{"formula": "bare, unpassivated (1̄11) surface of the monoclinic polymorph of HfO₂", "case": "surface Hf atom (bonded to 7 O, and to Cl of the adsorbate; 1.5 Å below the adsorbate-free surface's top heavy atom) beside the adsorbed product of the step HfCl3* → HfCl2* + Cl* (earlier: HfCl4 dissociates at its bond to Cl), coverage 0.76 per nm²", "xc": "HSE06 ΔSCF on r²SCAN+rVV10 geometries", "remark": "its lab check passed, but had no case like this; the product may have lower forms; less sure for a transition metal in a compound", "Hf 4f7/2 chemical shift referenced to the substrate's own Hf 4f7/2 line [eV]": 0.04}